## orthorhombic UMoC2 (Pnma)
PBEsol results
shear modulus: 156 GPa
Young's modulus: 395 GPa

## monoclinic GaSi3C3N (Pm), F interstitial
r2SCAN results
volume that one added F atom takes up: 9.2 Å³
change of the cell's net moment with one F atom added: 0.00 μB

## tetragonal VBe15Si16As32 (I-4)
r2SCANh results
energy of formation: -0.29 eV per atom

## rhombohedral Mg3MoO6 (R-3), (11-20)-oriented surface
r2SCAN results
surface energy: 1.04 J/m²

## KCuHfTe3 (P21/m)
HSE06 results
calculated band gap: 0.55 eV

## rhombohedral Ca4N2HBr (R-3m), (0001)-oriented surface
r2SCAN results
remark: may be polar
surface energy: 1.17 J/m²

## Sr2Ti3O8 (C2/m)
r2SCAN results
energy of formation: -3.39 eV per atom

## BiSc23Al40O96 (C222)
r2SCAN results
density: 4.00 g/cm³
energy above competing phases: 31 meV/atom
cohesive energy: 6.64 eV/atom

## Hf3CuN (Cmcm)
r2SCAN results
energy of the cheapest swap of two unlike atoms: 3.83 eV

## Y16Zr15GeO56 (R-3m)
r2SCAN results
volume: 13.0 Å³ per atom

## rhombohedral PdBr (R-3m)
r2SCAN+rVV10 results
bulk modulus: 37 GPa

## hexagonal Nb2MnFe3 (P6_3/mmc), (20-21)-oriented surface
r2SCAN results
surface energy: 2.58 J/m²

## Y3In5 (Cmcm)
r2SCAN results
density: 6.77 g/cm³
energy above competing phases: -28 meV/atom
cohesive energy: 3.66 eV/atom
states at Fermi level: 0.48 per eV per atom

## cubic Sr16ZrGe15O48 (Fm-3m), temperature: 300, carriers: electrons, doping: 19
r2SCAN results
ratio of the best axis's peak power factor with electrons at 300 K by AMSET to the worst axis's at that doping: 1.0
peak figure of merit with electrons at 300 K for an assumed lattice: 0.10
electrons' deformation potential: 11.6 eV
electronic permittivity, as AMSET was given it: 4.2
static permittivity, as AMSET was given it: 21.6

## monoclinic ZnZr6N3 (P2_1/m), (20-1)-oriented surface
r2SCAN results
work function: 3.96 eV

## monoclinic Li4Mn3Ti5O16 (P2_1), neutral O-site vacancy, O-rich
r2SCAN+U results
defect formation energy: 3.29 eV